Computed values

- ordered Zn0.5Hg0.5Se (Cm), -1% uniaxial strain along [001]: HSE calculated lowest direct bandgap 0.953 eV
- Al2ZnSiN4 (I-42m), on the lattice of ZnAl2GeN4: r²SCAN lowest q = 0 optical phonon frequency ν_opt (minus sign if imaginary) 206.7 cm-1, mean electronic dielectric constant ε∞ 4.661, directionally averaged long-wavelength refractive index 2.159, birefringence Δn (ne − no) -0.024
- zinc-blende aluminum phosphide (F-43m): PET-OMat-S (machine-learned potential) κl,avg (300 K) 91.59 W/(m K), average κL at 300 K (isotopically pure) 91.59 W/(m K); vs experimental value: thermal conductivity = 0.9 W/(cm K) (300 K)
- AgSr2 (I4/mmm): r²SCAN+D4 (remark: doubtful) density of states within about 0.2 eV of the Fermi energy 0.887 states/eV per atom
- AlMn2 (I4/mcm): PBEsol+DMFT (remark: not the ground state) calculated E_gap 0.00 eV
- Cd3Pt4Li (I4/mmm): GGA-PBEsol calculated E_gap 0.00 eV
- AgNCO (R-3), at 4 GPa: GGA-PBEsol lowest q = 0 optical phonon frequency ν_opt (minus sign if imaginary) 18.91 cm-1, mean electronic dielectric constant ε∞ 4.309, directionally averaged long-wavelength refractive index 2.076, birefringence Δn (ne − no) 0.451
- Zn3Sr2BaO6 (C2): r²SCAN lattice parameter a 10.03 angstrom, lattice parameter b 5.709 angstrom, c-axis lattice parameter 6.584 angstrom, density 5.331 g/cm^3, mean distance to the closest neighbouring atom 2.070 angstrom, angle β between the conventional lattice vectors a and c 91.12 degrees
- Mg3ZnO4 (R-3m): LDA calculated E_gap 3.35 eV
- CuCl3 (C2/m), -1.2% uniaxial strain along [001]: PBEsol+D3(BJ) calculated E_gap 0.28 eV
- half-Heusler IrTaGe: PBEsol on HSE06 bands+SOC directionally averaged electron mobility at 300 K 528.3 cm²/Vs, mean μe in the strained plane at 300 K 528.3 cm²/Vs, cross-plane electron mobility (normal to the strained plane, 300 K) 528.3 cm²/Vs, direction-averaged hole drift mobility at 300 K 108.4 cm²/Vs, mean mobility of holes parallel to the strained plane at 300 K 108.4 cm²/Vs, component of the hole mobility tensor normal to the strained plane at 300 K 108.4 cm²/Vs
- RuRh3Al4 (P4/mmm): MACE-MPA-0 (machine-learned potential) shear modulus (VRH average) 120.8 GPa, Young's modulus E in the Hill approximation 302.4 GPa, elastic stiffness c11 359.0 GPa, elastic stiffness c12 127.1 GPa, elastic stiffness c13 121.0 GPa, elastic stiffness c33 370.6 GPa
- TlRbHgTe (F-43m): B3LYP calculated E_gap 2.13 eV
- NbSc2SiO7 (Cm), on the lattice of Sc2NbVO7: GGA-PBEsol (remark: doubtful: a missing or small moment may come from starting with too little spin, or none) density of states within about 0.4 eV of the Fermi energy 0.374 states/eV per atom
- Ti2ZrS3Se3 (P3m1): r²SCAN+D3(BJ) volume per atom 21.7 Å^3/atom
- GaIr3 (I4/mcm): r²SCAN elastic stiffness c33 448.8 GPa, elastic stiffness c44 114.8 GPa, Poisson's ratio from the Hill-averaged bulk and shear moduli 0.336, longitudinal sound speed in the polycrystalline material 4.889 km/s, isotropic aggregate VS 2.430 km/s, Debye temperature derived from elastic moduli 334.6 K
- Cu3NaO2 (P2): HSE calculated lowest direct bandgap 2.388 eV
- BaSrLaRuO6 (R3): r²SCAN (remark: not the ground state) harmonic mean of the directional hole effective masses 3.155 m_0, highest zone-center phonon frequency of the computed cell 728.8 cm-1, alloy formation enthalpy from the R-3 parent compounds Ba2LaRuO6 and Sr2LaRuO6 8.661 meV atom⁻¹
- W2B3 (Imm2): SevenNet-l3i5 (machine-learned potential) shear modulus (VRH average) 115.3 GPa, Young's modulus E in the Hill approximation 309.4 GPa, Poisson's ratio from the Hill-averaged bulk and shear moduli 0.342, longitudinal sound speed in the polycrystalline material 5.969 km/s, isotropic aggregate VS 2.928 km/s, Debye temperature derived from elastic moduli 456.2 K
- Nb2VZrN4 (Pmm2), on the lattice of ZrTaNb2N4: r²SCAN density of states within about 0.2 eV of the Fermi energy 0.468 states/eV per atom
- TlCaN (P4/nmm): r²SCAN+D3(BJ) density of states within about 0.2 eV of the Fermi energy 0.137 states/eV per atom
- NaCaLuH6 (P-6), -1.5% biaxial strain in the (0001) plane, other dimensions held: r²SCAN+SOC calculated E_gap 3.55 eV
- BiSnCaBa (Pmmm): r²SCAN lattice parameter a 4.741 angstrom, lattice parameter b 5.340 angstrom, c-axis lattice parameter 5.370 angstrom, density 6.169 g/cm^3, mean distance to the closest neighbouring atom 3.571 angstrom
- MgSnSe2 (P6_3mc): LDA E_form -0.71 eV atom⁻¹
- Cu4NiTa (F-43m): HSE volume per atom 12.5 Å^3/atom
- CuAg2 (I4/mmm): HSE volume per atom 15.9 Å^3/atom
- Ni4ZrHfB4 (Cmmm), +3.6% shear strain between [001] and [010]: r²SCAN lowest q = 0 optical phonon frequency ν_opt (minus sign if imaginary) 143.7 cm-1
- SrCuSb (P-6m2): MACE-MPA-0 (machine-learned potential) volume per atom 27.0 Å^3/atom
- MoZrTa2C4 (Pmmm): HSE density of states within about 0.2 eV of the Fermi energy 0.269 states/eV per atom
- ordered Ga0.5Sc0.5N (C2/m): SevenNet-0 (machine-learned potential) volume per atom 10.8 Å^3/atom
- Ag3Pt (Pm-3m), -1% uniaxial strain along [001]: r²SCAN density of states within about 0.2 eV of the Fermi energy 0.289 states/eV per atom, average electron speed at the Fermi level 9.837 10⁵ m/s, ΔE vs. the undeformed cell 0.416 meV atom⁻¹, uniaxial normal stress (compression negative) -0.732 GPa
- ordered Cd0.2Zn0.8Te (I-4m2): r²SCAN lowest q = 0 optical phonon frequency ν_opt (minus sign if imaginary) 35.21 cm-1, κl,avg (300 K) 7.351 W/(m K), basal-plane (⊥ c) lattice thermal conductivity at T = 300 K 8.415 W/(m K), average κL at 300 K (isotopically pure) 7.552 W/(m K)